Computed values

r2SCAN meta-GGA gives Rh$_{2}$ZnGa in #225 a density of 10.61 g/cm³, an energy above competing phases of -15 meV/atom, a cohesive energy of 4.47 eV/atom and a states at Fermi level of 0.27 per eV per atom.